First-principles data

LiCa$_2$PSe (space group P4/mmm), -4.5% biaxial strain in the (001) plane, other dimensions held; TASK; calculated smallest direct gap: 2.656 eV
Cd$_2$HgSe$_2$Te (space group P3m1); DFT-HSE06; calculated smallest direct gap: 0.439 eV